Computed values

Compound & Symmetry & System & Functional & Remark & E$_f$ [eV] \\
\hline
Rh3Ga4 & R-3m & neutral Rh vacancy (14-fold site), 28-atom cell, Rh-rich & r²SCAN & - & 1.39 \\
MgPd$_7$As$_2$Te$_2$ & I4/mmm & neutral Te antisite on the Pd site (6-fold site), 24 atoms per supercell, pure elements as reference & r²SCAN & - & 2.03 \\
Ba$_2$RuAlO$_6$ & Fm-3m & neutral vacant Ba site, 30 atoms per supercell, pure elements as reference & r²SCAN & not the ground state; doubtful: two programs disagree under PBEsol & 8.71 \\
ScSb3Se6 & P1 & neutral Sc-on-Sb antisite (site 3 of 3), 30-atom cell, from the pure elements & optB86b-vdW & doubtful: it includes the strain energy of another functional's geometry & -3.49 \\
TaMo$_2$ & I4/mmm & neutral Ta antisite on the Mo site, 27-atom host supercell, Ta-rich regime & GGA-PBEsol & - & -0.19 \\
Mg$_4$Ag$_2$Cu & R-3m & neutral vacant Ag site, 28 atoms per supercell, pure elements as reference & r2SCAN-L & doubtful: it includes the strain energy of another functional's geometry & 0.79 \\
ordered In$_{0.25}$Ga$_{0.75}$P$_{0.75}$As$_{0.25}$ & R3m & neutral vacant Ga site (site 1 of 3), 32 atoms per supercell, pure elements as reference & LDA & doubtful: it includes the strain energy of another functional's geometry & 2.37 \\
Cd$_7$S$_4$Se$_2$Te & R3m & neutral S antisite on the Se site (site 2 of 2), 42 atoms per supercell, pure elements as reference & SevenNet-0 (machine-learned potential) & - & -0.02 \\
ordered In$_{0.375}$Al$_{0.625}$P$_{0.75}$Sb$_{0.25}$ & Cm & neutral vacant In site (site 1 of 3), 48 atoms per supercell, pure elements as reference & r²SCAN & - & 3.48 \\
Pt4InP & P4/mmm & neutral P vacancy, 24-atom cell, from the pure elements & LAK & doubtful: it includes the strain energy of another functional's geometry & 2.06 \\
HfTa$_4$Nb$_2$C$_7$ & C2/m & neutral Ta antisite on the Nb site, 28 atoms per supercell, pure elements as reference & r2SCAN-L & doubtful: it includes the strain energy of another functional's geometry & -0.05 \\
Ni$_2$AuSn$_2$ & P3m1 & neutral vacant Au site, 30 atoms per supercell, pure elements as reference & r2SCAN+rVV10 & - & 0.90 \\
Hf$_2$PdAg$_3$ & P4mm & neutral Ag antisite on the Hf site (next to 9 Ag and 1 Pd), 24 atoms per supercell, pure elements as reference & GGA-PBEsol & - & 0.72 \\
CuNi$_5$Te$_8$ & I-4m2 & neutral vacant Ni site (4-fold site), 28 atoms per supercell, pure elements as reference & r²SCAN & - & 0.24 \\
Sc$_6$RhTe$_2$ & P31m & neutral Sc antisite on the Te site, 27 atoms per supercell, pure elements as reference & r2SCAN+SOC & doubtful: it includes the strain energy of another functional's geometry & 3.47 \\
AgAu$_2$InSb$_2$ & P-4m2 & neutral vacant In site, 24 atoms per supercell, pure elements as reference & HSE & doubtful: it includes the strain energy of another functional's geometry & 0.28 \\